Computed values

DD-r2SCANH gives a Se_Cl center (site 1 of 2) in Li₆NCl₃ [#164] (1 out of 12) a computed energy gap between occupied and unoccupied states of 0.000 eV.
r2SCAN predicts that the (010) surface of VNiSi [Pnma] (7.0 Å film) (remark: doubtful) has a specific surface energy of 2.57 J/m2.